Computed values

otherwise H-terminated Si(001)-(2×1) with rebonded SB steps, reaction GeCl2(g) → GeCl2* (addition to dangling bonds; the Ge atom bridges the two sites) at the two atoms of the upper terrace's last dimer (bare Si and bare Si), in-plane supercell area 4.73 nm² by transition-state theory on rev-vdW-DF2//r2SCAN+rVV10 (remark: r2SCAN+rVV10 missed its lab check on barriers; a lower path may exist) => log10 of the rate constant of crossing the barrier in s⁻¹ (from the adsorbed state, 400 °C) 10.1, log10 of the rate constant of crossing the barrier in s⁻¹ (from the adsorbed state, 600 °C) 10.7, log10 of the rate constant of crossing the barrier in s⁻¹ (from the adsorbed state, 800 °C) 11.0, log10 of the rate constant of crossing the barrier in s⁻¹ (from the adsorbed state, 1000 °C) 11.2
β-silicon carbide, W_i defect, in the lowest-energy configuration along its migration path by HSE06 (remark: not checked against measurements) => lowest principal value of the elastic dipole (positive if it expands the crystal) (charge +1, Fermi level at the valence band top) 21.3 eV, middle principal value of the elastic dipole (positive if it expands the crystal) (charge +1, Fermi level at the valence band top) 36.3 eV, highest principal value of the elastic dipole (positive if it expands the crystal) (charge +1, Fermi level at the valence band top) 36.3 eV
InGaZnO4 in a low-density amorphous state at 4.75 g/cm³, H atom (of a hydroxyl; nearest O at 1.009 and 1.58 Å; its O has Ga at 1.85 Å (which has 4 O), In at 2.40 Å (5 O), In at 2.46 Å (5 O)) at interstitial H (charge -1; as a hydroxyl; nearest metals Ga at 2.4 Å, Zn at 2.5 Å, In at 2.5 Å, Zn at 3.0 Å and In at 3.0 Å) by HSE06 on r2SCAN geometries (remark: such values missed their lab check, which had only other elements; a learned potential made the glass; it may ionize in a larger cell; metals trap two of the electrons, and in HSE06 such forms are almost never as stable as charge +1) => quadrupole coupling C_Q of ²H 0.170 MHz, field-gradient asymmetry η 0.07
amorphous multicomponent oxide with In, Ga and Zn cations in a mole ratio of 1:3:2, Ga atom (bonded to 4 O at 1.80 to 1.87 Å) (the lower in coupling of 2 such), pristine, quenched model 7 by HSE06 on r2SCAN geometries (remark: such values missed their lab check; a learned potential made the glass) => quadrupole coupling C_Q of ⁷¹Ga -12.4 MHz
formation of Co(acac)* and acac* from Co(acac)2* on Co(0001), acac: acetylacetonate by RPBE//rev-vdW-DF2 (remark: it probably has a faster way to split; only an estimate, as no saddle converged) => energy of the transition state relative to the gas-phase reactant 2.69 eV
gas-phase reaction V(NiPr2)4 → V(NHiPr)(NiPr2)3 + propene by transition-state theory on PBE0-D3(BJ) (remark: not checked against measurements) => log10 of the high-pressure rate constant in s⁻¹ (200 °C) -18.8, log10 of the high-pressure rate constant in s⁻¹ (300 °C) -13.2, log10 of the high-pressure rate constant in s⁻¹ (400 °C) -9.3
a single Ru adatom on monolayer h-BN by HSE06+D3(BJ)//r2SCAN+rVV10 (remark: the same calculation in r2SCAN+rVV10 missed its lab check on metal adatoms) => adsorption energy from the free atom (negative if bound) -0.769 eV
gas-phase dipolar dissociation e⁻ + MoO → Mo⁺ + O⁻ + e⁻ by B2GP-PLYP-D3(BJ)//ωB97X-D3(BJ) (remark: not checked against measurements) => thermochemical threshold energy at 0 K 11.05 eV